formula & symmetry & case & theory & remark & substitution energy E_sub [eV] \\
\hline
In4CuAg3Te8 & P-4 & Te-site Sb (next to 1 Ag, 1 Cu and 2 In), sublattice concentration 1/16 & HSE06 & - & 1.4 \\
ZnCuPdCa & R3m & Ca-site La, sublattice concentration 1/8 & HSE06 & - & -0.4 \\
cubic BaSnO3 & Pm-3m & B substituting for Sn, 1 in 8 & PBEsol & - & 1.8 \\
chalcopyrite zinc germanium arsenide & - & Zn-site Ta, sublattice concentration 1/8 & PET-OMat-S (machine-learned potential) & - & 2.2 \\
A15 Nb3Pt & Pm-3n & Cr substituting for Nb, 1 in 24 & PET-OMat-S (machine-learned potential) & - & 0.9 \\
modified-fluorite ruthenium dioxide & - & Ru-site Si, sublattice concentration 1/8 & PBEsol & - & -2.8 \\
ordered Sn0.4Ge0.6 & C2/m & Ge-site Si (site 2 of 3), sublattice concentration 1/18 & PBEsol & - & 0.2 \\
NbTaHfC3 & P4mm & Ta-site W (site 2 of 2), sublattice concentration 1/8 & PBEsol & - & 1.7 \\
cesium hexachloroniobate(V) (CsNbCl6) & R-3m & Nb-site Sn, sublattice concentration 1/4 & PBEsol & - & 3.8 \\
CuPN2 & I-42d & Cu-site Be, sublattice concentration 1/8 & r2SCAN & - & 0.8 \\
ordered Sn0.75Ge0.25Se & Pm & Se-site Te (site 1 of 4), sublattice concentration 1/16 & rVV10 & - & 0.4 \\
Zn3MgSSe3 & Cm & Mg-site Cu, sublattice concentration 1/4 & PBEsol & - & 2.8 \\
Ga3Sr3Si2SbO14 & P321 & Ga-site Pb, sublattice concentration 1/6 & r²SCAN+rVV10 & - & 4.5 \\
Al6C3N2 & R-3m & C-site B (4-fold site), sublattice concentration 1/12 & PBEsol & doubtful: it includes the strain energy of another functional's geometry & 2.1 \\
ScY4S4 & I4/m & Sc-site In, sublattice concentration 1/4 & PBEsol & - & 2.3 \\
CuLi4NBr2 & Immm & Br-site S, sublattice concentration 1/10 & r2SCAN & - & 0.4 \\
NaCl-type scandium monoselenide & - & Sc-site Lu, sublattice concentration 1/16 & r²SCAN-L & doubtful: it includes the strain energy of another functional's geometry & 0.1 \\
ScFe6Ga6 & C2/m & Al substituting for Ga (site 2 of 3), 1 in 12 & PBEsol & doubtful: it relaxed to a cell whose proportions differ from the given one's by over 8% & -0.2 \\
Al12W & Im-3 & W-site Ti, sublattice concentration 1/4 & optB88-vdW & doubtful: it includes the strain energy of another functional's geometry & 0.2 \\
Bi5Ba8Te & I-4 & Bi-site Sb (site 2 of 2), sublattice concentration 1/10 & r2SCAN & - & -0.3 \\
RuB & P-6m2 & Cd substituting for Ru, 1 in 18 & r2SCAN & - & 4.3 \\
HfSi2C3 & P3m1 & Si-site In (site 3 of 4), sublattice concentration 1/16 & PET-OMat-S (machine-learned potential) & - & 3.0 \\
Ga2Al3BN6 & R3 & Ge substituting for Ga (site 2 of 2), 1 in 8 & LDA & doubtful: it includes the strain energy of another functional's geometry & 3.0 \\
Ga4GeSb2Te & I-42m & Sb-site P, sublattice concentration 1/10 & PET-MAD-S 1.6+D3(BJ) (machine-learned potential) & - & -0.3 \\
LaMn4Al8 & C2/m & Ge substituting for Al (10-fold site), 1 in 16 & PET-OMat-S (machine-learned potential) & not the ground state & 0.1 \\
TaHf2Ca3N6 & C2/m & Hf-site Sn, sublattice concentration 1/6 & HSE06 & - & 5.6 \\
Sn2AuRh & P-3m1 & Rh-site Fe, sublattice concentration 1/9 & PET-OMat-S (machine-learned potential) & - & 1.3 \\
PdPtFe2Si2 & P4mm & Fe-site Zn, sublattice concentration 1/8 & PBEsol & - & 0.7 \\
Pt3Sr & C2/m & Pt-site Ag (site 2 of 3), sublattice concentration 1/27 & SevenNet-0 (machine-learned potential) & - & 0.1 \\
FeHf4P & P4/mcc & P-site As, sublattice concentration 1/4 & PBEsol & - & 0.6 \\
MoP2 & Cmc21 & Ni substituting for Mo, 1 in 12 & MACE-MPA-0 (machine-learned potential) & - & 1.9 \\
K2Hg2SO3Cl4 & P21/m & In substituting for Hg (next to 2 Cl), 1 in 4 & AM05 & doubtful: it includes the strain energy of another functional's geometry & -0.5 \\